CdIn2SiAs4 (space group I-4, no. 82) / r2SCAN+rVV10 / volume: 25.9 Å³ per atom
Ba3Ga3TaSi2O14 (space group P321) / r2SCAN / density: 5.48 g/cm³ / energy above competing phases: -23 meV/atom / cohesive energy: 6.03 eV/atom
Fe8(AsO4)(PO4)7 (space group P1), (100) surface / r2SCAN+U / surface energy: 0.59 J/m²
MoGeSi (space group P4/nmm) / r2SCAN, harmonic / lowest optical phonon at Γ (negative if imaginary) by r2SCAN: 141 cm⁻¹ / highest phonon at Γ without the LO shift by r2SCAN: 486 cm⁻¹ / lowest phonon among the waves that double the cell (negative if imaginary) by r2SCAN: 88 cm⁻¹ / most imaginary phonon (negative, or 0 if there is none) by r2SCAN: 0 cm⁻¹ / top of the phonon spectrum by r2SCAN: 541 cm⁻¹ / mean phonon frequency by r2SCAN: 258 cm⁻¹
Zn2GeO4 (space group Pnma, no. 62), (210)-oriented surface / band alignment in G0W0 (on r2SCAN's bands) / ionisation energy by G0W0: 9.49 eV / electron affinity by G0W0 at the most stable face: 4.64 eV
ordered Ge0.125Si0.875 (space group P-43m, no. 215) / the study of doping limits (r2SCAN+rVV10, against HSE06's band edges) / n-type doping limit below the conduction-band bottom: -1.33 eV / p-type doping limit above the valence-band top: -1.44 eV / lower doping limit: -1.44 eV
CdIn4Sb4Se (space group R3m, no. 160), N(i) / the study of a defect (r2SCAN+rVV10, against HSE06's band edges) / defect's formation energy in mid-gap, under the growth that favours it: 3.65 eV / interstitial's formation energy in mid-gap, from its element: 2.62 eV
MnP4O11 (space group P2_1/c, no. 14) / r2SCAN+U / formation energy: -2.35 eV per atom
bismuth tin telluride (Bi4SnTe7) (space group P-3m1, no. 164), start: r²SCAN / G0W0 from r2SCAN / least direct gap by G0W0 from r2SCAN: 0.64 eV / excess of the least direct gap over the band gap by G0W0 from r2SCAN: 0.00 eV
lanthanum osmium palladium antimonide (La16OsPd15Sb32) (space group I-42m, no. 121) / r2SCAN+rVV10 / magnetic moment: 0.00 μB per atom
Cu2SnTe2Se (space group Imm2) / RPBE (remark: relaxed again to a volume 9% larger than its try's) / adsorption energy of H less that of OOH by RPBE: -3.68 eV
hafnium titanium silicide (Hf2Ti3Si4) (space group P2_1/c, no. 14), S(i) / r2SCAN / binding energy of one added S atom: -1.76 eV / volume that one added S atom takes up: 17.6 Å³ / change of the cell's net moment with one S atom added: 0.00 μB
Li3ScBr6 (space group C2) / TASK / theoretical excess of the least direct gap over the band gap in TASK: 0.03 eV
actinium tin selenide (AcSnSe3) (space group P2_1/c, no. 14) / r2SCAN+rVV10 / density: 6.43 g/cm³ / energy above competing phases: 110 meV/atom / cohesive energy: 4.40 eV/atom
Zn16GeSi7O32 (space group Cm) / r2SCANh / formation energy: -2.22 eV per atom
Pb2P2Se6 (space group P2_1/c, no. 14) / HSE06 / theoretical least direct gap: 2.42 eV
PbZrO3 (space group I4/m), (110) surface / r2SCAN / ionization energy: 5.31 eV
intermetallic Mo3Ir5 (space group Amm2, no. 38), (001)-oriented surface / r2SCAN / surface energy: 2.89 J/m²
BiMg2O4 (space group Pmna) / r2SCAN / bulk modulus: 124 GPa
Na2O (space group Fm-3m), (111) surface / the study of adsorption in HSE06 (starting from r2SCAN's structures) (remark: at this coverage) / adsorption energy of H by HSE06: -0.34 eV
ordered Mg0.5Cd0.5GeP2 (space group I-4, no. 82), (110)-oriented surface / band alignment in G0W0 (on r2SCAN's bands) / ionisation energy by G0W0 at the most stable face: 6.13 eV
ordered Sr0.0625Ca0.9375GeN2 (space group I-4, no. 82), (110)-oriented surface / r2SCAN / surface energy: 1.42 J/m²
lithium cadmium indium selenide (LiCdInSe3) (space group P2_1, no. 4) / r2SCAN+rVV10, from the elastic constants / longitudinal sound speed of a polycrystal: 3.47 km/s / shear sound speed of a polycrystal: 1.70 km/s / Debye temperature from the elastic constants: 190 K
calcium zirconium vanadium oxide (Ca16Zr15VO48) (space group P-1, no. 2) / r2SCAN0 / density: 4.66 g/cm³ / energy above competing phases: 7 meV/atom